Calculated properties

rev-vdW-DF2 gives the reaction Ni(CH2CHCH2)* → Ni* + CH2CHCH2* on Al-terminated Ni2Al3(10-11) a d(Ni–C) at the transition state for the bond being cleaved of 3.35 angstrom, a magnitude of the TS imaginary frequency with the slab atoms held fixed of 74 cm⁻¹, a Bader charge on the adsorbate in the transition state (net) of -2.48 e and a ZPVE correction to the forward barrier height of -0.03 eV.